oxygen on the (0001) face of lutetium subjected to +3% strain / PET-MAD (a learned potential) / O adsorption energy at 1/4 ML: -7.51 eV / O adsorption energy from 1/4 to 1/2 ML: -7.38 eV / O adsorption energy from 1/2 to 1 ML: -7.37 eV / upright O vibration at 1/4 ML: 253 cm⁻¹
P hopping along Si³⁺-O-Si³⁺ at a Si(001)/SiO2 interface, model B (across 6: Si-O-Si 137°) / PET-MAD (a learned potential) / energy change in the hop: -0.127 eV / migration barrier: 0.207 eV
3-fold supercell of a Σ3(111) copper grain boundary containing a monovacancy at the most compressed site / r²SCAN / segregation energy per defect: -0.0227 eV / boundary energy: 1.14 J/m² / excess volume: 0.504 Å
Al in a void on the film side of the a-Ti0.50Si0.50/Si interface (wide sample 3, site 1, coordinated by 2 Ti and 6 Si) / a tunnelling model on HSE06+SOC / log10 of the contact resistivity in Ω cm²: -8.06
a Σ17(530) grain boundary in Cu, second form, with C in hole 2 and C for its roomy atom / PET-MAD (a learned potential) / segregation energy per defect: -0.556 eV / boundary energy: 0.798 J/m² / excess volume: 0.702 Å
B hopping along Si²⁺-O-Si⁴⁺ at a Si(001)/SiO2 interface, model A (across 27: Si-O-Si 161°) at -2.0% strain with charge +1 / PET-MAD (a learned potential) / formation energy relative to the atom in crystalline Si and a host with the same charge: 3.21 eV / migration barrier: 0.793 eV
(10-14) ruthenium grain boundary in its second structural form / PET-MAD (a learned potential) / boundary energy: 1.59 J/m² / excess volume: 0.253 Å
Se for Ge in plane 1 (site 3, with 1 Ti, 2 Ge and 1 Si as neighbours) at a contact of amorphous Ti0.33(Si,Ge)0.67 on Si0.5Ge0.5, sample 2 / a tunnelling model on r²SCAN (unrelaxed) / log10 of the contact resistivity in Ω cm²: -9.38